Within r2SCAN+rVV10, CaPdCu (space group Imma) is found to have a ΔEf of -0.5 eV/atom. ordered SrTe0.5S0.5 (space group R-3m) was studied in DFT-r2SCAN, where its ΔEf equals -2.2 eV/atom. Al2GeSe (space group I-42d) was studied in r2SCAN+rVV10, where its ΔEf equals -0.4 eV/atom. LiMg (space group Imma) was studied in r2SCAN+rVV10, where its ΔEf equals -0.1 eV/atom. Within r2SCAN+rVV10, SbSe2 (space group C2/m) is found to have a ΔEf of -0.2 eV/atom. HfFe6Ge4Si2 (space group P6/mmm) was studied in DFT-r2SCAN, where its ΔEf equals -0.3 eV/atom. Within DFT-r2SCAN, ZnAlBS4 (space group I-4) is found to have a ΔEf of -0.9 eV/atom. Within DFT-r2SCAN, Sr7In3O2 (space group Cmmm) is found to have a ΔEf of -1.3 eV/atom. MgAg4In (space group C2/m) was studied in DFT-r2SCAN, where its ΔEf equals -0.1 eV/atom. anti-Th3P4-type Y4Sb3 (NM calculation) was studied in DFT-r2SCAN, where its ΔEf equals -1.2 eV/atom. Experiment gives AgGaS2 (I-42d) a formation enthalpy of -302.8 kJ/mol (298 K, EMF). tetragonal AgGaS2 was studied in DFT-r2SCAN, where its ΔEf equals -0.6 eV/atom. Within DFT-r2SCAN, Ca2ZnAs2 (space group Cmc21) is found to have a ΔEf of -1.2 eV/atom.